V_Ga close to the coherent Al0.5Ga0.5N/GaN(0001) heterointerface, Al0.5Ga0.5N strained to GaN, 4.1 Å into Al0.5Ga0.5N from interface 1, Ga-face (0001) GaN against Al0.5Ga0.5N, site bonded to 4 N / hybrid DFT (HSE06) (remark: one site in one model; this method missed its lab check) / vertical level above valence band of GaN (charge -1 to -2) 2.41 eV / relaxation energy after the vertical transition (charge -1 to -2) 0.62 eV / vertical level above valence band of GaN (charge -2 to -1) 1.21 eV / relaxation energy after the vertical transition (charge -2 to -1) 0.58 eV / mass-weighted displacement ΔQ between the charge states (-1/-2) 1.5 amu^½ Å
O_i near the HfO2/GaN(0001) interface, 5.4 Å into the GaN from interface 2, the N face, (000-1), of GaN against HfO2, bonded to 4 Ga at charge +2, bonded to 2 Ga + 1 N at charge 0 / hybrid DFT (HSE06) (remark: one site in one model; a metastable level; includes a wider rearrangement of the stack; the defect moves or rebonds away from this site; this method missed its lab check; includes rebonding) / vertical level above valence band of GaN (charge +1 to 0) 2.98 eV / relaxation energy after the vertical transition (charge +1 to 0) 1.67 eV / vertical level above valence band of GaN (charge 0 to +1) -0.22 eV / relaxation energy after the vertical transition (charge 0 to +1) 1.53 eV / mass-weighted displacement ΔQ between the charge states (+1/0) 20.0 amu^½ Å